Computed values

- a-InGaZnO₄ at a low density of 5.24 g/cm³, O atom (bonded to 1 In, 1 Ga and 2 Zn; 2.67 Å from the defect) at interstitial H (charge -1; as H on metal; nearest metals Ga at 1.6 Å, In at 2.7 Å, Ga at 2.7 Å, Ga at 2.9 Å and Zn at 2.9 Å): LAK on r2SCAN geometries (remark: such values missed their lab check; a learned potential made the glass; usually not the lowest form at this charge) quadrupole coupling C_Q of ¹⁷O -1.51 MHz